Computed values

Crystal, System, Method, Remark, Formation energy [eV]
GaSb (gallium antimonide), "neutral Ga antisite on the Sb site (Ga_Sb), 32-atom simulation cell, Sb-rich chemical potentials", DFT (PBE), doubtful, 1.45